DFT results

orthorhombic Sb₂Se₃, B(Se) center, 4c Wyckoff site, 5 Sb neighbors at an average of 3.00 Å, chemical potentials referenced to the elemental phases (Δμi = 0)
functional: HSE06
remark: not checked against measurements
defect formation enthalpy with the Fermi energy at midgap: 1.74 eV
favored charge state for the Fermi level at the gap center: 3 e
formation energy at the VBM for charge state +3: -0.42 eV
formation energy at the VBM for charge state +1: 1.54 eV
formation energy at the VBM for charge state -3: 5.84 eV

MgZnSe2 (P-4m2), I on Se's site, an ordered alloy, with the pure elements as reservoirs
functional: HSE06
remark: not checked against measurements
defect formation enthalpy with the Fermi energy at midgap: 0.74 eV
favored charge state for the Fermi level at the gap center: 1 e
formation energy at the VBM for charge state +1: -0.73 eV

ordered AlSb₀.₁₂₅As₀.₈₇₅ (F4̄3m, cubic), Si(Sb) center, ordered alloy, chemical potentials referenced to the elemental phases
functional: rev-vdW-DF2 with HSE06 band edges
remark: not checked against measurements
defect formation enthalpy with the Fermi energy at midgap: 0.72 eV
favored charge state for the Fermi level at the gap center: -1 e

stibnite Sb2S3 (Pnma), Pb on Sb's site, on the 4c site with 6 S neighbours at a mean 2.84 Å, with the pure elements as reservoirs
functional: r2SCAN+rVV10 with HSE06 band edges
remark: not checked against measurements
defect formation enthalpy with the Fermi energy at midgap: -0.62 eV
favored charge state for the Fermi level at the gap center: -1 e